First-principles data

Calculations on IrPtAl4 in C2/m with DFT-HSE06 yield a calculated band gap of 0.00 eV.
With DFT-PBEsol, we obtain for Zn2Hg3MgS2Se4 in No. 1 a shear modulus (Hill average) of 18.71 GPa, a Young's modulus (Hill average) of 50.61 GPa, a highest zone-centre vibration of the computed cell of 330.4 cm⁻¹, an energy of mixing from Mg2ZnSSe2 and Hg2ZnSSe2 in the Imm2 structure of 2.511 meV/atom, a Poisson's ratio (Hill average) of 0.353 and a longitudinal speed of sound in a polycrystal of 3.601 km/s.